DFT results

- monoclinic hafnium oxide (P21/c), Zr–Sc defect pair (Zr_{Hf}–Sc_{Hf}): r2SCAN binding energy Eb ((Sc_{Hf}-Zr_{Hf})⁻ formed from Sc_{Hf}⁻ + Zr_{Hf}⁰, > 0 is attractive) 0.02 eV
- monoclinic ordered Hf0.5Zr0.5O2 (Pc), W–Mg defect pair (W_{Hf}–Mg_{Hf}), ordered mixed crystal: PBE0 binding energy Eb ((Mg_{Hf}-W_{Hf})⁺ formed from Mg_{Hf}⁻ + W_{Hf}²⁺, > 0 is attractive) 0.63 eV, binding energy Eb ((Mg_{Hf}-W_{Hf})⁰ formed from Mg_{Hf}²⁻ + W_{Hf}²⁺, > 0 is attractive) 0.87 eV, binding energy Eb ((Mg_{Hf}-W_{Hf})⁻ formed from Mg_{Hf}²⁻ + W_{Hf}⁺, > 0 is attractive) 0.49 eV, binding energy Eb ((Mg_{Hf}-W_{Hf})²⁻ formed from Mg_{Hf}²⁻ + W_{Hf}⁰, > 0 is attractive) 0.06 eV, binding energy Eb ((Mg_{Hf}-W_{Hf})³⁻ formed from Mg_{Hf}²⁻ + W_{Hf}⁻, > 0 is attractive) -0.14 eV
- alpha-alumina (R-3c), vacancy–Ca defect pair (V_{Al}–Ca_{Al}): r2SCAN (remark: Ca_Al–v_Al can rearrange into a lower defect; v_Al can rearrange into a lower defect) binding energy Eb ((Ca_{Al}-V_{Al})²⁻ formed from Ca_{Al}⁻ + V_{Al}⁻, > 0 is attractive) 0.32 eV, binding energy Eb ((Ca_{Al}-V_{Al})³⁻ formed from Ca_{Al}⁻ + V_{Al}²⁻, > 0 is attractive) -0.02 eV
- 4H-silicon carbide, N–O defect pair (N_{i}–O_{C}): r2SCAN (remark: O_C–N_i(0) can rearrange into a lower defect; O_C–N_i can rearrange into a lower defect; N_i can rearrange into a lower defect) binding energy Eb ((O_{C}-N_{i})⁰ formed from O_{C}⁺ + N_{i}⁻, > 0 is attractive) 3.06 eV
- β-gallium oxide (C2/m), In–Fe defect pair (In_{Ga}–Fe_{Ga}): HSE06 binding energy Eb (Fermi level at the host's own trapped hole's level, > 0 is attractive) 0.04 eV, binding energy Eb (Fermi energy at mid-gap, > 0 is attractive) 0.00 eV, binding energy Eb (Fermi energy at the conduction band edge, > 0 is attractive) 0.02 eV, binding energy Eb (neutral pair from neutral constituents, > 0 is attractive) 0.00 eV
- GaN (gallium nitride), F–Be defect pair (F_{N}–Be_{Ga}): HSE06 binding energy Eb ((Be_{Ga}-F_{N})⁺ formed from Be_{Ga}⁻ + F_{N}²⁺, > 0 is attractive) 1.79 eV, binding energy Eb ((Be_{Ga}-F_{N})⁻ formed from Be_{Ga}⁻ + F_{N}⁰, > 0 is attractive) 1.01 eV
- alpha-quartz silica (P3221), S–C defect pair (S_{O}–C_{Si}): HSE06 (remark: C_Si–S_O can rearrange into a lower defect; the host may rearrange around C_Si–S_O(+2); S_O(+2) may not be converged; the host may rearrange around S_O(+2)) binding energy Eb (Fermi energy at the valence band edge, > 0 is attractive) 1.80 eV
- monoclinic ZrO2 (P21/c), Sc on Zr's site next to Y on Zr's site: HSE06 (remark: the host may rearrange around Sc_Zr–Y_Zr(0)) binding energy Eb (neutral pair from neutral constituents, > 0 is attractive) 1.36 eV